Simulation summary

With DFT-r2SCAN, we obtain for Sc4TiAl5 (space group P4/mmm, tetragonal) a stiffness matrix element C11 of 100 GPa, a stiffness matrix element C12 of 84.0 GPa, a stiffness matrix element C13 of 73.4 GPa, a stiffness matrix element C33 of 113 GPa, a stiffness matrix element C44 of 97.6 GPa and a stiffness matrix element C66 of 106 GPa.